Calculated properties

Formula; Symmetry; System; Method; Result
lanthanum antimonide (LaSb₂); Cmce, No. 64; -2.4% biaxial strain in the (001) plane; DFT (PBEsol); "maximum first-shell Sb–neighbour separation r_max 3.488 Å; strain along the (001) plane normal 2.978 %"
MnAs₂O₆; P3̄1m, No. 162; -; DFT (PBE); lowest optical phonon frequency at Γ (imaginary shown as negative) 143.4 cm^-1
PbGe2SiO8; C2; +0.5% uniaxial strain along [100]; revTPSS; calculated E_gap 1.84 eV
Ge3SiO8; C2; +1.6% biaxial strain in the (010) plane; DFT (PBE); "a 7.320 Å; b-axis length 7.141 Å; c 7.318 Å; ρ_calc 3.247 g/cc; ⟨d_NN⟩ 1.709 Å; minimum distance from Si to its nearest neighbors 1.635 Å"